{"compound": "Sn7ZnIr4", "space_group": "#38", "system": "middle pair", "method": "DFT-r2SCAN", "DOS within ~0.4 eV of E_F [states/eV per atom]": 0.494}